Computed values

## amorphous mixed oxide of indium, gallium and zinc in the atomic proportions 2:1:1, Ga atom (bonded to 4 O; 3.94 Å from the defect) at an O vacancy holding one H (charge -1; as H on metal; the missing O was bonded to 3 In and 1 Ga; nearest metals In at 1.8 Å, In at 2.4 Å, Ga at 2.6 Å, In at 3.5 Å and In at 3.6 Å)
LAK on r2SCAN geometries results
remark: such values missed their lab check; a learned potential made the glass; it may ionize in a larger cell; metals trap two of the electrons, and in HSE06 such forms are almost never as stable as charge +1; includes a lasting rearrangement of the glass
nuclear quadrupole coupling constant C_Q of ⁷¹Ga: -7.3 MHz

## amorphous mixed oxide of indium, gallium and zinc in the atomic proportions 1:1:2, Ga atom (bonded to 4 O; to 5 O without the defect; 3.62 Å from the defect) at interstitial H (charge +1; as a hydroxyl; nearest metals Ga at 2.3 Å, Zn at 2.4 Å, Ga at 2.7 Å, Zn at 2.9 Å and Ga at 3.6 Å)
r²SCAN results
remark: such values missed their lab check; a learned potential made the glass
nuclear quadrupole coupling constant C_Q of ⁷¹Ga: -13.3 MHz
EFG asymmetry parameter η: 0.61

## gallium zinc oxide (amorphous, 5 Ga per 1 Zn), Ga atom (bonded to 4 O at 1.81 to 1.84 Å), undefected host, quenched structure no. 1
r²SCAN results
remark: such values missed their lab check; a learned potential made the glass
nuclear quadrupole coupling constant C_Q of ⁷¹Ga: -7.9 MHz
EFG asymmetry parameter η: 0.87

## non-crystalline InGaZnO<sub>4</sub> formed by cooling at 3 kelvin per picosecond, Ga atom (bonded to 4 O; 3.83 Å from the defect) at interstitial H (charge -1; as a hydroxyl; nearest metals Ga at 2.4 Å, Zn at 2.6 Å, Ga at 2.6 Å, In at 2.7 Å and In at 2.9 Å)
HSE06 on r2SCAN geometries results
remark: such values missed their lab check; a learned potential made the glass; metals trap two of the electrons, and in HSE06 such forms are almost never as stable as charge +1; includes a lasting rearrangement of the glass
nuclear quadrupole coupling constant C_Q of ⁷¹Ga: 22.6 MHz

## amorphous Ga-Zn oxide (Ga:Zn = 1:5), Ga atom (with a share of the trapped electrons; neighbours O at 1.89, 1.90 and 1.96 Å; nearest metal Zn at 2.52 Å; 1.57 Å from the defect) at an O vacancy (charge 0; the missing O was bonded to 1 Ga and 2 Zn; nearest metals Ga at 1.6 Å, Zn at 1.7 Å, Zn at 2.4 Å, Zn at 2.8 Å and Zn at 2.8 Å)
HSE06 on r2SCAN geometries results
remark: such values missed their lab check; a learned potential made the glass
nuclear quadrupole coupling constant C_Q of ⁷¹Ga: -19.2 MHz
EFG asymmetry parameter η: 0.41

## amorphous mixed oxide of indium, gallium and zinc in the atomic proportions 4:2:3, Ga atom (bonded to 5 O at 1.86 to 2.00 Å), undefected host, quenched structure no. 4
r2SCAN with semicore states results
remark: such values missed their lab check; a learned potential made the glass
nuclear quadrupole coupling constant C_Q of ⁷¹Ga: 8.3 MHz

## amorphous mixed oxide of indium, gallium and zinc in the atomic proportions 4:1:1, Ga atom (with a share of the trapped electrons; neighbours O at 1.86, 1.86 and 1.92 Å; nearest metal In at 2.61 Å; 2.62 Å from the defect) at an O vacancy holding one H (charge -1; as H on metal; the missing O was bonded to 3 In and 1 Ga; nearest metals In at 2.2 Å, In at 2.2 Å, Ga at 2.6 Å, In at 2.9 Å and In at 3.0 Å)
r²SCAN results
remark: such values missed their lab check; a learned potential made the glass; metals trap two of the electrons, and in HSE06 such forms are almost never as stable as charge +1; includes a lasting rearrangement of the glass
nuclear quadrupole coupling constant C_Q of ⁷¹Ga: -19.6 MHz
EFG asymmetry parameter η: 0.58

## Ga<sub>2</sub>O<sub>3</sub> in the amorphous state, Ga atom (bonded to 5 O; to 4 O without the defect; 3.75 Å from the defect) at interstitial H (charge +1; as a hydroxyl; nearest metals Ga at 2.4 Å, Ga at 2.5 Å, Ga at 2.5 Å, Ga at 2.7 Å and Ga at 2.8 Å)
HSE06 on r2SCAN geometries results
remark: such values missed their lab check; a learned potential made the glass
nuclear quadrupole coupling constant C_Q of ⁷¹Ga: 12.7 MHz

## amorphous mixed oxide of indium, gallium and zinc in the atomic proportions 1:3:2, Ga atom (bonded to 4 O at 1.84 to 1.86 Å), undefected host, quenched structure no. 2
r²SCAN results
remark: such values missed their lab check; a learned potential made the glass
nuclear quadrupole coupling constant C_Q of ⁷¹Ga: 13.6 MHz
EFG asymmetry parameter η: 0.43

## amorphous In-Ga-Zn oxide (In:Ga:Zn = 2:2:1), Ga atom (bonded to 5 O; 4.00 Å from the defect) at interstitial H (charge +1; as a hydroxyl; nearest metals Zn at 2.4 Å, In at 2.4 Å, Zn at 2.6 Å, Ga at 2.7 Å and Zn at 2.9 Å)
r²SCAN results
remark: such values missed their lab check; a learned potential made the glass
nuclear quadrupole coupling constant C_Q of ⁷¹Ga: 8.5 MHz
EFG asymmetry parameter η: 0.55

## indium gallium oxide (amorphous, 1 In per 5 Ga), Ga atom (bonded to 4 O; to 5 O without the defect; 2.08 Å from the defect) at an O vacancy holding one H (charge -1; as H on metal; the missing O was bonded to 3 Ga; nearest metals Ga at 1.6 Å, In at 1.8 Å, Ga at 2.1 Å, Ga at 3.1 Å and Ga at 3.4 Å)
LAK on r2SCAN geometries results
remark: such values missed their lab check; a learned potential made the glass; metals trap two of the electrons, and in HSE06 such forms are almost never as stable as charge +1
nuclear quadrupole coupling constant C_Q of ⁷¹Ga: -14.0 MHz

## amorphous mixed oxide of indium, gallium and zinc in the atomic proportions 1:3:6, Ga atom (with a share of the trapped electrons; neighbours O at 1.82, 1.90 and 1.92 Å; nearest metal Ga at 2.36 Å; 2.64 Å from the defect) at an O vacancy (charge 0; the missing O was bonded to 1 Ga and 3 Zn; nearest metals Zn at 2.1 Å, Zn at 2.1 Å, Zn at 2.5 Å, Ga at 2.6 Å and Ga at 3.1 Å)
r²SCAN results
remark: such values missed their lab check; a learned potential made the glass; the sign means little, as η is near 1
nuclear quadrupole coupling constant C_Q of ⁷¹Ga: -21.5 MHz
EFG asymmetry parameter η: 0.98

## amorphous Ga-Zn oxide (Ga:Zn = 2:1), Ga atom (bonded to 5 O; 2.75 Å from the defect) at interstitial H (charge +1; as a hydroxyl; nearest metals Ga at 2.4 Å, Zn at 2.5 Å, Zn at 2.5 Å, Ga at 2.7 Å and Ga at 2.8 Å)
LAK on r2SCAN geometries results
remark: such values missed their lab check; a learned potential made the glass
nuclear quadrupole coupling constant C_Q of ⁷¹Ga: -15.2 MHz

## amorphous mixed oxide of indium, gallium and zinc in the atomic proportions 1:2:1, Ga atom (bonded to 4 O at 1.85 to 1.89 Å), undefected host, quenched structure no. 2
r2SCAN with semicore states results
remark: such values missed their lab check; a learned potential made the glass
nuclear quadrupole coupling constant C_Q of ⁷¹Ga: 15.4 MHz

## amorphous mixed oxide of indium, gallium and zinc in the atomic proportions 2:3:1, Ga atom (bonded to 4 O; 3.99 Å from the defect) at an O vacancy (charge +2; the missing O was bonded to 2 In, 1 Ga and 1 Zn; nearest metals Ga at 1.7 Å, Zn at 2.1 Å, In at 2.4 Å, In at 2.5 Å and In at 3.5 Å)
r²SCAN results
remark: such values missed their lab check; a learned potential made the glass; includes a lasting rearrangement of the glass
nuclear quadrupole coupling constant C_Q of ⁷¹Ga: 17.8 MHz
EFG asymmetry parameter η: 0.18

## indium gallium oxide (amorphous, 1 In per 1 Ga), Ga atom (bonded to 5 O; 2.51 Å from the defect) at interstitial H (charge -1; as a hydroxyl; nearest metals Ga at 2.5 Å, In at 2.6 Å, In at 2.8 Å, In at 2.9 Å and In at 3.0 Å)
r²SCAN results
remark: such values missed their lab check; a learned potential made the glass; metals trap two of the electrons, and in HSE06 such forms are almost never as stable as charge +1; includes a lasting rearrangement of the glass
nuclear quadrupole coupling constant C_Q of ⁷¹Ga: -16.1 MHz
EFG asymmetry parameter η: 0.44